Relaxed structures from a DFT study of O on As's site at the As core of the 30° Shockley partial in BAs (F-43m)

They can include metastable forms and reference structures, such as a clean host or a free molecule. Learned potentials proposed many of the starting structures, and made any amorphous part.

The defect in the dipole's cell (As287B288O, charge +1), relaxed in r2SCAN:
576
Lattice="18.0959 -16.6167 0.8433 17.1672 16.6167 -0.6945 0 0 13.5337" pbc="T T T"
As 10.549 7.933 -0.269
B 12.522 8.623 -0.171
B 24.262 8.668 -0.215
B 14.553 3.089 -0.06
As 14.512 5.164 -0.117
As 20.398 5.186 -0.095
B 16.473 5.859 -0.095
B 22.338 5.889 -0.14
As 16.461 7.935 -0.108
As 22.323 7.956 -0.15
B 18.419 8.628 -0.104
As 12.544 10.712 -0.15
As 18.432 10.702 -0.081
B 14.52 11.393 -0.089
B 20.388 11.396 -0.1
As 18.506 2.416 -0.022
B 20.443 3.114 -0.048
As 14.572 13.471 -0.018
As 20.422 13.468 -0.042
B 16.545 14.166 0.004
B 12.701 0.314 0.079
B 18.593 0.341 0.064
B 22.659 -2.408 0.224
As 10.763 -0.424 0.16
B 10.945 -2.47 0.281
As 24.713 -5.858 0.38
B 9.03 -5.194 0.393
As 9.017 -3.12 0.394
As 26.69 -3.021 0.422
As 7.096 -5.894 0.496
B 26.685 -5.136 0.472
B 5.204 -2.462 0.603
B 28.708 -2.378 0.772
As 5.288 -0.382 0.79
B 3.357 0.357 0.83
As 34.77 -0.355 0.971
B 32.854 0.352 1.019
As 3.542 2.436 1.017
B 5.543 3.107 1.1
As 28.854 -0.298 1.157
As 5.594 5.187 1.16
B 29.115 3.185 1.296
As 29.14 5.236 1.324
B 7.581 5.842 1.32
B 25.253 5.923 1.44
As 25.24 7.974 1.445
B 9.566 8.651 1.389
As 9.615 2.332 1.509
As 27.181 2.523 1.487
As 11.551 5.152 1.496
As 23.321 5.201 1.538
As 13.511 7.937 1.537
As 21.434 2.424 1.644
B 11.583 3.069 1.566
B 23.36 3.132 1.581
As 17.464 5.174 1.606
B 13.518 5.854 1.557
B 19.413 5.866 1.596
As 19.395 7.937 1.584
B 15.478 8.625 1.579
B 21.342 8.628 1.555
As 15.494 10.704 1.604
As 21.343 10.692 1.576
B 17.458 11.393 1.621
B 21.534 0.35 1.727
As 15.565 2.408 1.655
B 17.512 3.102 1.655
As 17.5 13.469 1.685
B 19.458 14.165 1.675
B 17.748 -13.474 1.847
As 13.735 -0.366 1.779
As 19.6 -0.348 1.759
As 25.399 -0.296 1.751
B 15.668 0.335 1.754
As 15.791 -14.173 1.858
As 17.799 -11.401 1.911
B 19.761 -10.712 1.928
B 15.87 -7.946 1.947
As 15.855 -5.877 1.933
B 17.802 -5.186 1.923
As 17.756 -3.113 1.871
B 13.845 -2.437 1.884
B 19.701 -2.421 1.869
B 9.776 0.281 1.854
B 13.917 -10.699 1.96
As 13.923 -8.635 1.977
As 19.782 -8.636 1.952
B 21.747 -7.952 1.995
As 21.742 -5.872 1.975
B 11.955 -5.212 1.988
B 23.704 -5.176 2.037
As 11.924 -3.15 1.95
As 23.671 -3.095 1.965
B 25.623 -2.36 2.022
As 25.696 -8.671 2.139
B 10.025 -7.964 2.06
As 10.014 -5.908 2.058
As 27.678 -5.862 2.206
B 6.117 -5.24 2.217
B 8.051 -2.529 2.158
B 27.167 0.571 2.175
As 6.128 -3.188 2.267
B 29.663 -5.199 2.373
As 29.707 -3.116 2.451
B 31.709 -2.443 2.523
As 2.379 -0.357 2.506
B 6.245 0.345 2.494
B 0.459 0.352 2.544
As 8.046 -0.543 2.589
As 31.902 -0.356 2.696
B 30.024 0.348 2.78
As 6.527 2.398 2.796
As 30.08 2.453 2.931
B 28.169 5.929 3.033
B 8.566 3.025 3.102
B 26.209 3.29 3.139
As 8.572 5.131 3.062
As 26.207 5.296 3.131
As 10.551 7.945 3.117
B 10.549 5.845 3.152
B 22.342 5.877 3.242
As 22.321 7.94 3.233
B 12.525 8.632 3.215
B 24.266 8.63 3.169
As 12.543 10.72 3.237
As 12.62 2.393 3.301
As 24.325 2.461 3.277
B 14.57 3.099 3.325
B 20.448 3.108 3.334
As 14.521 5.173 3.267
As 20.4 5.179 3.287
B 16.477 5.863 3.289
As 16.462 7.937 3.275
B 18.417 8.626 3.28
As 18.426 10.699 3.304
B 14.519 11.397 3.299
B 20.378 11.388 3.285
As 20.407 13.461 3.344
B 18.61 0.341 3.441
B 24.363 0.369 3.39
As 18.51 2.414 3.359
As 14.566 13.475 3.373
B 16.539 14.167 3.395
As 18.697 -14.174 3.53
As 10.87 -0.388 3.541
As 16.674 -0.352 3.459
As 22.478 -0.336 3.458
B 12.78 0.322 3.468
B 14.847 -13.466 3.575
B 20.671 -13.476 3.556
As 14.882 -11.396 3.632
As 20.732 -11.403 3.622
B 16.832 -10.708 3.613
As 16.846 -8.636 3.635
B 18.8 -7.948 3.64
As 18.789 -5.874 3.625
B 14.875 -5.192 3.625
B 20.744 -5.186 3.647
As 14.834 -3.121 3.576
As 20.699 -3.113 3.588
B 10.937 -2.471 3.641
B 16.769 -2.426 3.551
B 22.646 -2.408 3.611
B 22.709 -10.727 3.685
As 11.004 -8.64 3.738
As 22.735 -8.642 3.703
B 12.95 -7.953 3.68
As 12.935 -5.892 3.668
B 24.709 -7.958 3.798
As 24.716 -5.859 3.762
B 9.054 -5.285 3.787
As 9.039 -3.255 3.783
As 26.704 -3.035 3.798
As 7.095 -5.932 3.879
B 26.691 -5.143 3.852
B 5.181 -2.461 3.992
B 27.228 0.566 4.002
B 28.736 -2.395 4.135
As 5.228 -0.361 4.134
B 3.338 0.354 4.216
As 34.749 -0.355 4.382
As 28.987 -0.32 4.42
B 32.825 0.351 4.432
As 3.541 2.437 4.398
B 5.545 3.115 4.474
As 5.592 5.191 4.546
B 29.134 3.194 4.646
As 27.212 2.516 4.72
As 29.146 5.241 4.697
B 7.58 5.85 4.706
B 9.565 8.657 4.776
As 9.639 2.353 4.887
B 11.602 3.081 4.949
As 11.56 5.162 4.879
As 23.318 5.199 4.932
B 13.525 5.859 4.94
B 25.251 5.919 4.855
As 13.515 7.94 4.921
As 25.241 7.966 4.853
B 21.342 8.624 4.937
As 25.525 -0.281 5.012
As 15.575 2.411 5.04
As 21.428 2.423 5.037
B 17.519 3.103 5.039
B 23.354 3.132 4.974
As 17.467 5.176 4.99
B 19.415 5.866 4.979
As 19.395 7.936 4.967
B 15.48 8.626 4.963
As 15.496 10.703 4.989
As 21.342 10.687 4.957
B 17.458 11.391 5.005
B 15.695 0.337 5.141
B 21.514 0.349 5.136
As 17.501 13.466 5.07
B 19.455 14.164 5.06
B 17.741 -13.474 5.239
As 13.775 -0.363 5.168
As 19.588 -0.348 5.161
B 9.886 0.306 5.222
As 15.783 -14.173 5.251
As 17.796 -11.401 5.297
B 13.921 -10.698 5.339
B 19.759 -10.71 5.315
As 19.782 -8.634 5.337
B 15.871 -7.947 5.331
As 15.857 -5.878 5.317
B 17.803 -5.187 5.308
As 11.926 -3.148 5.321
As 17.757 -3.114 5.257
As 23.684 -3.083 5.344
B 13.852 -2.438 5.261
B 19.7 -2.422 5.257
As 13.926 -8.637 5.36
B 21.748 -7.948 5.38
As 21.745 -5.867 5.358
B 11.957 -5.218 5.367
B 23.711 -5.169 5.418
B 25.648 -2.347 5.385
As 25.695 -8.666 5.525
B 10.032 -7.989 5.456
As 10.028 -5.949 5.454
B 8.069 -2.591 5.492
As 8.069 -0.565 5.482
As 27.676 -5.857 5.594
B 6.117 -5.25 5.595
As 6.124 -3.197 5.638
B 29.658 -5.192 5.764
As 29.695 -3.104 5.847
B 6.262 0.327 5.819
B 31.691 -2.435 5.916
As 2.381 -0.358 5.886
B 0.475 0.351 5.932
As 31.81 -0.342 6.114
B 29.856 0.382 6.203
As 6.54 2.388 6.161
As 30.031 2.467 6.323
As 8.575 5.13 6.443
B 28.178 5.907 6.421
B 8.576 3.021 6.484
B 26.27 3.12 6.512
As 26.242 5.204 6.51
B 10.551 5.845 6.535
As 10.553 7.944 6.5
B 22.337 5.881 6.628
As 22.319 7.945 6.618
B 12.527 8.63 6.598
B 24.261 8.648 6.553
As 12.546 10.717 6.619
B 24.512 0.381 6.739
As 12.627 2.397 6.686
As 18.506 2.415 6.747
As 24.348 2.442 6.654
B 14.575 3.101 6.71
B 20.443 3.112 6.72
As 14.524 5.175 6.652
As 20.396 5.182 6.673
B 16.48 5.864 6.674
As 16.463 7.939 6.66
B 18.419 8.627 6.664
As 18.429 10.701 6.688
B 14.522 11.396 6.68
B 20.382 11.389 6.667
As 20.415 13.462 6.724
As 22.558 -0.337 6.819
B 12.8 0.325 6.843
B 18.597 0.341 6.834
As 14.572 13.473 6.752
B 16.545 14.167 6.776
As 18.705 -14.175 6.914
B 20.676 -13.474 6.938
B 16.767 -2.427 6.935
As 10.9 -0.384 6.911
As 16.669 -0.353 6.854
B 14.824 -13.473 6.965
As 14.873 -11.399 7.019
As 20.734 -11.402 7.005
B 16.827 -10.711 6.998
As 16.844 -8.636 7.02
B 18.8 -7.947 7.025
As 18.79 -5.872 7.009
B 14.875 -5.195 7.008
B 20.747 -5.184 7.031
As 14.835 -3.124 6.958
As 20.705 -3.108 6.97
B 10.948 -2.47 7.009
B 22.659 -2.408 6.991
B 22.709 -10.723 7.069
As 11.004 -8.656 7.131
As 22.734 -8.64 7.088
B 12.949 -7.96 7.063
As 12.936 -5.898 7.05
As 24.713 -5.857 7.148
As 9.05 -3.252 7.144
B 24.708 -7.955 7.183
B 9.058 -5.284 7.157
B 26.685 -5.135 7.239
As 26.69 -3.02 7.189
As 7.095 -5.922 7.261
B 5.192 -2.466 7.369
B 28.708 -2.377 7.54
As 5.267 -0.368 7.504
B 3.363 0.349 7.587
As 34.771 -0.355 7.751
B 32.854 0.352 7.797
As 3.549 2.432 7.774
B 5.552 3.103 7.847
As 28.854 -0.297 7.926
As 5.596 5.184 7.924
B 29.115 3.186 8.067
As 29.14 5.237 8.096
B 7.581 5.846 8.088
B 25.253 5.922 8.211
As 25.241 7.973 8.217
B 9.566 8.653 8.158
As 9.643 2.346 8.269
As 27.181 2.524 8.256
B 11.599 3.079 8.332
B 23.36 3.132 8.35
As 11.559 5.16 8.262
As 23.321 5.201 8.307
B 13.523 5.859 8.325
As 13.514 7.94 8.306
B 15.48 8.628 8.348
B 21.344 8.63 8.322
As 21.349 10.695 8.341
As 8.072 -0.553 8.44
As 15.569 2.408 8.429
As 21.433 2.424 8.413
B 17.515 3.103 8.427
As 17.466 5.176 8.376
B 19.414 5.868 8.365
As 19.397 7.938 8.353
As 15.497 10.706 8.374
B 17.461 11.396 8.39
B 19.468 14.166 8.443
As 19.599 -0.347 8.53
As 25.399 -0.295 8.519
B 15.68 0.335 8.535
B 21.533 0.351 8.497
As 17.507 13.472 8.455
As 15.791 -14.173 8.629
B 17.746 -13.474 8.618
As 17.756 -3.113 8.641
B 13.852 -2.44 8.641
B 19.701 -2.421 8.638
As 13.753 -0.367 8.564
B 9.89 0.291 8.566
As 17.798 -11.401 8.68
B 13.917 -10.699 8.729
B 19.76 -10.711 8.697
As 13.923 -8.635 8.747
As 19.781 -8.636 8.721
B 15.87 -7.946 8.716
As 15.855 -5.876 8.703
As 21.741 -5.872 8.744
B 11.959 -5.218 8.745
B 17.802 -5.186 8.692
As 11.935 -3.156 8.692
As 23.67 -3.094 8.733
B 10.028 -7.972 8.841
B 21.746 -7.951 8.764
As 10.021 -5.92 8.842
B 23.704 -5.175 8.805
B 8.083 -2.54 8.83
B 25.622 -2.36 8.789
As 25.696 -8.669 8.907
B 27.167 0.571 8.943
As 27.679 -5.861 8.975
B 6.125 -5.238 8.979
As 6.148 -3.185 9.013
B 29.663 -5.198 9.142
As 29.707 -3.115 9.219
B 6.377 0.318 9.19
B 31.709 -2.443 9.293
As 2.418 -0.359 9.274
B 0.485 0.35 9.326
As 31.901 -0.356 9.468
As 6.552 2.38 9.529
B 30.023 0.348 9.551
As 30.081 2.452 9.701
As 8.572 5.12 9.824
B 28.168 5.932 9.807
B 8.559 3.008 9.863
B 26.21 3.291 9.908
As 26.207 5.298 9.901
B 10.543 5.835 9.919
As 10.551 7.939 9.885
B 24.27 8.647 9.939
As 24.326 2.461 10.045
As 14.514 5.166 10.036
B 22.344 5.884 10.011
As 16.462 7.937 10.044
As 22.326 7.951 10.001
B 12.523 8.628 9.983
B 18.42 8.63 10.048
As 12.543 10.718 10.005
As 12.601 2.378 10.072
As 18.511 2.415 10.13
B 14.557 3.091 10.098
B 20.449 3.111 10.103
As 20.402 5.184 10.056
B 16.474 5.861 10.058
As 18.435 10.704 10.072
B 14.519 11.396 10.067
B 20.391 11.399 10.05
As 14.568 13.475 10.141
As 20.431 13.47 10.107
As 16.671 -0.351 10.238
As 22.479 -0.336 10.226
B 12.736 0.31 10.241
B 18.609 0.342 10.216
B 24.364 0.37 10.158
B 16.543 14.167 10.163
As 18.706 -14.175 10.297
B 14.848 -13.466 10.345
B 20.679 -13.48 10.317
As 14.827 -3.12 10.346
B 16.764 -2.425 10.321
As 10.814 -0.425 10.287
As 14.882 -11.395 10.401
As 20.735 -11.406 10.388
B 16.832 -10.707 10.381
B 22.713 -10.732 10.449
As 16.846 -8.635 10.404
B 12.947 -7.947 10.449
B 18.8 -7.947 10.408
As 12.931 -5.884 10.437
As 18.789 -5.874 10.393
B 14.872 -5.19 10.394
B 20.743 -5.186 10.415
As 20.698 -3.112 10.356
B 10.957 -2.482 10.366
B 22.646 -2.408 10.379
As 11.002 -8.634 10.516
As 22.736 -8.645 10.471
As 24.716 -5.86 10.53
B 9.042 -5.223 10.549
As 9.043 -3.164 10.517
B 24.709 -7.959 10.566
As 7.104 -5.907 10.647
B 26.69 -5.143 10.62
As 26.704 -3.036 10.566
B 5.216 -2.466 10.753
B 27.227 0.566 10.77
B 28.735 -2.395 10.902
As 5.402 -0.392 10.876
B 3.44 0.348 10.982
As 34.759 -0.355 11.15
As 28.984 -0.321 11.188
B 32.831 0.35 11.201
As 3.559 2.434 11.153
B 5.557 3.096 11.217
As 5.601 5.18 11.309
B 29.134 3.194 11.414
As 27.212 2.516 11.487
As 29.146 5.241 11.466
B 7.583 5.842 11.469
B 9.564 8.653 11.543
As 9.53 2.208 11.639
As 11.525 5.113 11.644
B 25.251 5.927 11.623
As 25.24 7.979 11.621
B 11.533 3 11.715
B 23.355 3.135 11.741
As 23.32 5.205 11.699
B 13.502 5.832 11.707
B 19.419 5.874 11.746
As 13.503 7.923 11.687
As 19.405 7.95 11.734
B 15.474 8.617 11.73
B 21.357 8.651 11.704
As 21.373 10.73 11.724
As 25.525 -0.281 11.779
As 15.566 2.409 11.809
As 21.43 2.425 11.804
B 17.514 3.104 11.808
As 17.468 5.179 11.757
As 15.495 10.698 11.755
B 17.46 11.39 11.771
As 17.509 13.467 11.834
B 19.47 14.163 11.823
As 13.729 -0.365 11.944
As 19.59 -0.347 11.93
B 15.667 0.336 11.914
B 21.515 0.35 11.903
As 15.787 -14.173 12.018
B 17.747 -13.475 12.004
As 17.753 -3.113 12.025
B 13.836 -2.436 12.032
B 19.698 -2.421 12.024
B 9.589 -0.016 11.968
As 17.798 -11.401 12.064
B 13.92 -10.695 12.107
B 19.761 -10.712 12.08
As 13.924 -8.632 12.128
As 19.783 -8.636 12.104
B 15.87 -7.944 12.098
B 21.749 -7.95 12.146
As 15.854 -5.875 12.086
As 21.745 -5.868 12.125
B 11.949 -5.202 12.137
B 17.801 -5.186 12.075
As 11.908 -3.137 12.091
As 23.684 -3.083 12.111
O 8.372 -0.783 12.09
B 10.022 -7.955 12.227
As 10.009 -5.895 12.225
B 23.711 -5.169 12.185
B 25.648 -2.347 12.152
B 8.194 -2.225 12.213
As 25.696 -8.671 12.291
As 27.675 -5.86 12.361
B 6.165 -5.173 12.362
As 6.215 -3.078 12.403
B 29.657 -5.193 12.531
As 29.694 -3.106 12.613
As 2.424 -0.359 12.641
B 31.69 -2.436 12.682
B 0.501 0.35 12.689
B 6.062 0.401 12.654
As 31.808 -0.343 12.878
As 6.528 2.381 12.943
B 29.855 0.381 12.968
As 30.031 2.465 13.088
B 8.577 2.995 13.249
As 8.567 5.112 13.206
B 28.176 5.913 13.183
B 26.27 3.121 13.278
As 26.242 5.206 13.275
B 10.542 5.829 13.301
As 12.592 2.378 13.449
As 24.349 2.443 13.42
B 24.514 0.381 13.505
As 16.662 -0.352 13.616
As 22.56 -0.337 13.586
As 18.714 -14.175 13.677
B 14.825 -13.472 13.73
B 20.686 -13.479 13.7
As 14.823 -3.121 13.728
As 20.705 -3.108 13.736
B 16.76 -2.425 13.702
As 14.874 -11.398 13.784
As 20.737 -11.405 13.77
B 16.828 -10.71 13.763
B 22.713 -10.73 13.832
As 16.845 -8.636 13.786
B 12.946 -7.952 13.83
B 18.801 -7.947 13.79
As 12.929 -5.888 13.819
As 18.791 -5.873 13.775
B 14.87 -5.192 13.776
B 20.747 -5.184 13.797
As 11 -8.646 13.891
As 22.736 -8.644 13.852
B 24.709 -7.958 13.948
